Simulation summary

Within HSE, Ba<sub>3</sub>Er<sub>2</sub>O<sub>6</sub> (space group R-3c) (remark: 4f levels left out) is found to have a calculated band gap of 5.0 eV. Within HSE, antiperovskite K<sub>3</sub>OCl is found to have a calculated band gap of 2.2 eV.